DFT results

r2SCANh run on CaFe₈In₄V₂O₂₄ in #164 finished: density = 5.10 g/cm³, energy above competing phases = 39 meV/atom
PBEsol against the same mixture relaxed again run on YScFe₂CoIr in #8, compare: mixture finished: energy in PBEsol above the mixture of its competing phases = -15 meV per atom
r2SCAN run on chrysoberyl (BeAl₂O₄), (201) facet finished: surface energy = 2.04 J/m²
r2SCAN run on Y₂TiN₂ in #129 finished: largest atomic moment = 0.42 μB, magnetisation = 0.00 T, size of the spin polarisation at Fermi level = 0.00 %, lead of parallel spins over the best other order = -28 meV per magnetic atom
r2SCAN+rVV10 run on Ag₂GeS₃ in #36, no spin finished: formation energy = -0.28 eV per atom [experimental value: Ag2GeS3 (Cmc21): formation enthalpy -198 kJ/mol, or -0.342 eV/atom (298 K, EMF)]
r2SCAN run on Ca₂Ru₃O₈ in #12 finished: density = 5.11 g/cm³, energy above competing phases = 35 meV/atom, cohesive energy = 5.36 eV/atom
r2SCAN run on NaSbO₃ in #227, (111) facet finished: surface energy = 1.32 J/m²
r2SCAN+U+rVV10 run on CoSnO4 in R-3m finished: formation energy = -1.17 eV per atom
r2SCAN run on Ti₂ReAl in #63 finished: shear modulus = 100 GPa, Young's modulus = 254 GPa
r2SCAN run on LaMg₂GaO₅ in #2 finished: formation energy = -2.88 eV per atom
r2SCAN run on Ti₇Mn₈Ga in #160 finished: net magnetic moment = 0.46 μB per atom
the RPA on the rivals' mixture (on r2SCAN's orbitals) run on TiVRuAl in #216 finished: energy above the rivals' mixture by the RPA = 103 meV per atom
r2SCAN run on Ta3CoB4 in Amm2 finished: net magnetic moment = 0.00 μB per atom
HSE06 run on K5Ag8TbF32 in P422 finished: density = 3.85 g/cm³, energy above competing phases = -3 meV/atom
r2SCAN run on Cd₃IrO₆ in #14 finished: density = 8.39 g/cm³, energy above competing phases = 21 meV/atom, cohesive energy = 3.80 eV/atom
r2SCAN run on ScZr₂O₃ in #189 finished: bulk modulus = 199 GPa